DFT results

An O atom (bonded to 2 In and 2 Ga; to 1 In and 2 Ga without the defect; 2.98 Å from the defect) at an O vacancy (charge 0; the missing O was bonded to 3 In; nearest metals In at 1.7 Å, In at 2.0 Å, In at 2.2 Å, In at 3.2 Å and In at 3.3 Å) in amorphous In-Ga oxide (In:Ga = 2:1) was studied in r²SCAN (remark: not checked against measurements; a learned potential made the glass; with the core hole its sign may differ), where its O 1s binding energy shift in the initial-state approximation, relative to the O mean in the pristine film equals 0.05 eV and its O 1s binding energy shift in the initial-state approximation, relative to the same atom without the defect equals 0.21 eV.
The reaction O-H* + InCp → O-In* + CpH (first ligand exchange) on hydroxylated α-Al$_2$O$_3$(0001) with 15.3 bridging OH per nm² (1.37 nm² cell) was studied in HSE06-D3(BJ)//r2SCAN+rVV10, where its position of the reacted slab's lowest empty electronic state relative to E$_{vac}$ after release of any product gas equals -1.08 eV.
A Na dopant on an In site (Na$_{\mathrm{In}}$) in bixbyite In$_2$O$_3$ (charge 0, C2 symmetry, local vibrational mode: the only one, mainly a stretch of O-O) was studied in PBEsol at r2SCAN's lattice (remark: its lab check passed, but had no case like this), where its harmonic wavenumber equals 808 cm-1.
A Ca interstitial defect (Ca$_{\mathrm{i}}$) in AlAs (in the lowest form on its migration path) was studied in r²SCAN (remark: not checked against measurements), where its elastic dipole P at charge +2, Fermi level at the valence band maximum, with P$_{ij}$ = P δ$_{ij}$ (positive for expansion of the host) equals 10.9 eV.
The band of the skeletal bend at N bonded to two C, Ga and Hf (mixed with the skeletal bend at Ga bonded to four N; one mode per cell) at the reacting site after the step Hf(NMe2)4 → Hf(NMe2)3* + NMe2* on clean GaN(10$\bar{1}$0) (1.0 nm² cell) was studied in rev-vdW-DF2 (remark: not checked against measurements; the product may have lower forms), where its I$_{IR}$ per cell (E ⊥ surface) equals 0.4 km/mol.
CHOH(ads) → CH(ads) + OH(ads) on Rh(100) was studied in harmonic transition-state theory on rev-vdW-DF2 (remark: this method missed its lab check on barriers), where its log10 of the rate constant of the forward reaction in s⁻¹ at 200 °C equals 8.2, its log10 of the rate constant of the forward reaction in s⁻¹ at 300 °C equals 9.0, its log10 of the rate constant of the forward reaction in s⁻¹ at 400 °C equals 9.5 and its log10 of the reverse rate coefficient in s⁻¹ per surface site at 300 °C, for unit coverages of the reacting species equals 0.5.
A pair made of a Si-site vacancy and a P dopant on a Si site (V$_{\mathrm{Si}}$–P$_{\mathrm{Si}}$) in 4H-SiC (space group No. 186) (on the hexagonal site of Si and the quasi-cubic site of Si, net spin 1 μB at charge -2 and 0 μB at charge -3) was studied in HSE (remark: such energies were too low in their lab check), where its vertical defect-to-conduction-band transition energy, initial charge -3 equals 0.78 eV, its vertical emission energy for radiative hole capture at charge state -3 equals 2.36 eV and its vertical valence-band-to-defect transition energy, initial charge -2 equals 3.13 eV.
Within r2SCAN molecular dynamics, the recoil ejection of HfCl2 from the surface of chlorine-modified monoclinic HfO$_2$($\bar{1}$11) (formerly bare, O substituted by 2 Cl, 0.8 per nm²) (kick along the outward normal to the group HfCl2 as a whole with ligands that it shared with its neighbours, which has 5 Hf-O and 3 Cl-Hf bonds to the surface and whose Hf lies 1.77 Å below the highest atom, 1.31 nm² cell at 0 K, one trajectory after a recoil of 17.1 eV, the departing fragment being the kicked atoms with any ligands that hung on them, less any that have broken away) (remark: may be off, as the trajectory didn't conserve energy well) is found to have a sphere-projected magnetic moment of the leaving fragment at 167.02 fs of 0.00 μB, a sphere-projected magnetic moment of the leaving fragment at 238.08 fs of 0.00 μB, a sphere-projected magnetic moment of the leaving fragment at 337.06 fs of 0.00 μB and a sphere-projected magnetic moment of the leaving fragment at 457.06 fs of 0.00 μB.
An O atom (neighbours In at 2.08 Å (which has 6 O), In at 2.09 Å (5 O), Zn at 2.15 Å (5 O), Zn at 2.36 Å (5 O)) in amorphous In-Zn-O with In:Zn = 5:1 (defect-free, quenched sample 3, 1 eV broadening, energy scale calibrated to ZnO's measured peak) was studied in r2SCAN with half a core hole (remark: such values missed their lab check; a learned potential made the glass), where its O K-edge absorption onset at a cross section of 0.25 Mb equals 531.13 eV, its normalized first moment of the O K-edge XAS spectrum over 528–548 eV equals 538.33 eV, its O K-edge XANES peak energy (peak 1 of 2) equals 536.7 eV and its O K-edge photoabsorption peak location (no. 2 of 2) equals 545.7 eV.
a cluster of 5 Mg atoms on α-cristobalite SiO$_2$(101) with 4.9 surface F per nm² (lowest heaped or upright form) was studied in r2SCAN+rVV10, where its shortest Mg-Mg internuclear distance in the cluster equals 2.95 Å, its shortest distance to a surface F atom equals 3.29 Å, its total Bader charge of the cluster equals 0.19 e, its Σm_Hirshfeld over the cluster atoms (spin only) equals 0.1 μB and its binding energy of the cluster to the surface, relative to the free cluster in the same frozen geometry (positive if bound) equals 0.37 eV.
Within r2SCAN ΔSCF on HSE06 geometries, an O atom (bonded to 3 Si at 1.77 to 1.79 Å; 4.8 Å from the defect's centre; 4.2 Å into the amorphous SiO2 from the interface) at an O vacancy (charge +2; 1.3 Å into the amorphous SiO2 from the interface) in a stack of amorphous SiO$_2$ layer on beta-Ga$_2$O$_3$($\bar{2}$01) (remark: atoms' shifts narrowly missed their lab check; one small model of the interface; includes a wider rearrangement of the stack; atoms move off their sites) is found to have an E$_B$(O 1s, with defect) − E$_B$(O 1s, same atom without defect) of 2.50 eV.
Within r2SCAN + Landauer transport, C at the Σ17 (530)[001] symmetric tilt grain boundary in bcc W (interstitial, 3.42 solute atoms per nm²) (remark: this method missed its lab check on pure metals' clean boundaries; the solute changed the boundary's structure; may not be converged) is found to have a solute-induced increase in specific grain boundary resistance of -0.27 fΩ m², a specific resistance of 1.27 fΩ m², a mean probability of electron backscattering at the interface of 51.7 % and a ballistic Landauer conductance per unit area of 0.4059 ×10¹⁵ S/m².